Calculated properties

We ran DFT (PBEsol) on Ni4SiGe in P-6m2 (on the lattice of Pd4SiGe) and found that its mean NN distance is 2.501 angstrom and its Ni-site bond distance averaged over the first neighbor shell is 2.733 angstrom.
When trigonal AlIn2N3 in P-3m1, no. 164 is calculated with DFT (PBE), the volume per atom is 11 Å3/atom.
We ran DFT (PBEsol) on cubic Au in Fm-3m, no. 225 and found that its bulk modulus B0 is 177 GPa. When it is measured, the bulk modulus is 165 GPa (typical value).
When orthorhombic ReMoO6 in Imma, no. 74 (at 4.5 GPa) is calculated with rev-vdW-DF2, the volume per atom is 13 Å3/atom.
We ran vdW-DF-cx on cubic PbSrRu2O6 in Fm-3m, no. 225 (on the lattice of BaSrRu2O6) and found that its net spin moment is 0.3 μB per atom.
We ran SCAN on tetragonal SnGe in I-4m2, no. 119 (+3.6% uniaxial strain along [110]) and found that its DOS near EF (about ±0.2 eV) is 0.459 states/eV per atom and its mean Fermi speed is 12.56 10⁵ m/s.
We ran HSE06@PBE on orthorhombic Si2GeO6 in C222, no. 21 (+2.25% biaxial strain in the (001) plane) and found that its computed minimum vertical band gap is 6.591 eV.
We ran DFT (PBEsol) on rhombohedral LuGdTe2 in R-3m, no. 166 and found that its net spin moment is 1.7 μB per atom.